DFT results

When monoclinic Cr₄MnGa (space group C2/m, monoclinic) is calculated with DFT-r2SCAN, the Cr 3d projected DOS at the Fermi level (states/eV per Cr atom) is 0.68, the Mn 3d projected DOS at the Fermi level (states/eV per Mn atom) is 0.72, the Ga 4s projected DOS at the Fermi level (states/eV per Ga atom) is 0.11 and the Ga 4p projected DOS at the Fermi level (states/eV per Ga atom) is 0.35.
We ran DFT-r2SCAN on tetragonal LaPd₂Sb₂ (space group P4/nmm, tetragonal) and found that its La 5d projected DOS at the Fermi level (states/eV per La atom) is 0.43, its La 4f projected DOS at the Fermi level (states/eV per La atom) is 0.097, its Pd 4d projected DOS at the Fermi level (states/eV per Pd atom) is 0.22, its Sb 5s projected DOS at the Fermi level (states/eV per Sb atom) is 0.028 and its Sb 5p projected DOS at the Fermi level (states/eV per Sb atom) is 0.31.
We ran DFT-r2SCAN on tetragonal NbNiCuZn (space group P4mm, tetragonal) and found that its Nb 4d projected DOS at the Fermi level (states/eV per Nb atom) is 1.15, its Ni 3d projected DOS at the Fermi level (states/eV per Ni atom) is 0.65, its Cu 3d projected DOS at the Fermi level (states/eV per Cu atom) is 0.14 and its Zn 3d projected DOS at the Fermi level (states/eV per Zn atom) is 0.010.
We ran DFT-r2SCAN on orthorhombic CuAl (space group Cmcm, orthorhombic) and found that its Cu 3d projected DOS at the Fermi level (states/eV per Cu atom) is 0.066 and its Al 3p projected DOS at the Fermi level (states/eV per Al atom) is 0.23.
When orthorhombic ScVFe (space group Imma, orthorhombic) is calculated with DFT-r2SCAN, the Sc 3d projected DOS at the Fermi level (states/eV per Sc atom) is 0.40, the V 3d projected DOS at the Fermi level (states/eV per V atom) is 0.54 and the Fe 3d projected DOS at the Fermi level (states/eV per Fe atom) is 0.36.
When rhombohedral La₂YFe₉ (space group R-3m, rhombohedral) is calculated with DFT-r2SCAN, the La 5d projected DOS at the Fermi level (states/eV per La atom) is 0.56, the La 4f projected DOS at the Fermi level (states/eV per La atom) is 0.091, the Y 4d projected DOS at the Fermi level (states/eV per Y atom) is 0.48 and the Fe 3d projected DOS at the Fermi level (states/eV per Fe atom) is 0.61.
When hexagonal AgAuGa (space group P-6m2, hexagonal) is calculated with DFT-r2SCAN, the Ag 4d projected DOS at the Fermi level (states/eV per Ag atom) is 0.067, the Au 5d projected DOS at the Fermi level (states/eV per Au atom) is 0.12, the Ga 4s projected DOS at the Fermi level (states/eV per Ga atom) is 0.11 and the Ga 4p projected DOS at the Fermi level (states/eV per Ga atom) is 0.42.
We ran DFT-r2SCAN on tetragonal Ca₂Ni₃PdGe₄ (space group P-4m2, tetragonal) and found that its Ca 3d projected DOS at the Fermi level (states/eV per Ca atom) is 0.36, its Ni 3d projected DOS at the Fermi level (states/eV per Ni atom) is 0.58, its Pd 4d projected DOS at the Fermi level (states/eV per Pd atom) is 0.38, its Ge 4s projected DOS at the Fermi level (states/eV per Ge atom) is 0.038 and its Ge 4p projected DOS at the Fermi level (states/eV per Ge atom) is 0.44.
When tetragonal Sr₈P₅Se (space group I-4, tetragonal) is calculated with r2SCAN+rVV10, the Sr 4d projected DOS at the Fermi level (states/eV per Sr atom) is 0.20, the P 3p projected DOS at the Fermi level (states/eV per P atom) is 1.26 and the Se 4p projected DOS at the Fermi level (states/eV per Se atom) is 0.10.
When trigonal Cd₂PbAs₂ (space group P-3m1, trigonal) is calculated with r2SCAN+rVV10, the Cd 4d projected DOS at the Fermi level (states/eV per Cd atom) is 0.00, the Pb 6s projected DOS at the Fermi level (states/eV per Pb atom) is 0.005, the Pb 6p projected DOS at the Fermi level (states/eV per Pb atom) is 0.002, the As 4s projected DOS at the Fermi level (states/eV per As atom) is 0.001 and the As 4p projected DOS at the Fermi level (states/eV per As atom) is 0.014.
When rhombohedral CrV₃Se₈ (space group R-3m, rhombohedral) is calculated with r2SCAN+rVV10, the Cr 3d projected DOS at the Fermi level (states/eV per Cr atom) is 0.43, the V 3d projected DOS at the Fermi level (states/eV per V atom) is 1.28 and the Se 4p projected DOS at the Fermi level (states/eV per Se atom) is 0.28.
We ran DFT-r2SCAN on tetragonal Hf₂WAl (space group P4/mmm, tetragonal) and found that its Hf 5d projected DOS at the Fermi level (states/eV per Hf atom) is 0.40, its W 5d projected DOS at the Fermi level (states/eV per W atom) is 0.65 and its Al 3p projected DOS at the Fermi level (states/eV per Al atom) is 0.27.
When tetragonal Fe₂AuAl (space group I4/mmm, tetragonal) is calculated with DFT-r2SCAN, the Fe 3d projected DOS at the Fermi level (states/eV per Fe atom) is 0.42, the Au 5d projected DOS at the Fermi level (states/eV per Au atom) is 0.062 and the Al 3p projected DOS at the Fermi level (states/eV per Al atom) is 0.26.
We ran DFT-r2SCAN on hexagonal Zr₃C₂Sb (space group P6₃/mmc, hexagonal) and found that its Zr 4d projected DOS at the Fermi level (states/eV per Zr atom) is 0.43, its C 2p projected DOS at the Fermi level (states/eV per C atom) is 0.084, its Sb 5s projected DOS at the Fermi level (states/eV per Sb atom) is 0.022 and its Sb 5p projected DOS at the Fermi level (states/eV per Sb atom) is 0.59.
We ran DFT-r2SCAN on ScMg3Co8 (space group P3m1) and found that its Sc 3d projected DOS at the Fermi level (states/eV per Sc atom) is 0.46 and its Co 3d projected DOS at the Fermi level (states/eV per Co atom) is 0.83.
When trigonal Mg₃Pd₄Sn₂ (space group P-3m1, trigonal) is calculated with DFT-r2SCAN, the Pd 4d projected DOS at the Fermi level (states/eV per Pd atom) is 0.18, the Sn 5s projected DOS at the Fermi level (states/eV per Sn atom) is 0.061 and the Sn 5p projected DOS at the Fermi level (states/eV per Sn atom) is 0.52.